First-principles data

compound	space group	case	method	result
Mg₃SSeTe	P3m1	-	DFT (r2SCAN)	ρ_calc 3.167 g/cm3; avg. NN distance r_NN 2.562 angstrom; a 4.271 angstrom; lattice parameter c 20.68 angstrom; ⟨d⟩ from the Mg site to its 4 NNs 2.611 angstrom
Cu₂SnSiO₄	Cm	-	rev-vdW-DF2	ρ_calc 4.598 g/cm3; avg. NN distance r_NN 1.896 angstrom; a 5.477 angstrom; lattice parameter b 5.391 angstrom; lattice parameter c 8.264 angstrom; conventional unit cell angle β 90.09 deg
pyrochlore Cd₂Ta₂O₇	-	ε_[110] = +2%, uniaxial	DFT (PBEsol)	ρ_calc 8.192 g/cm3; avg. NN distance r_NN 2.046 angstrom; distance from cadmium to the closest atom in its first coordination shell 2.243 angstrom; maximum first-shell Cd–neighbour separation r_max 2.272 angstrom; mean lateral strain ε_lat -0.536 %
HfZrSiGeO₈	Cm	-	DFT (PBE)	ρ_calc 5.712 g/cm3; avg. NN distance r_NN 1.879 angstrom; a 10.69 angstrom; lattice parameter b 3.831 angstrom; lattice parameter c 7.566 angstrom; conventional unit cell angle β 110.8 deg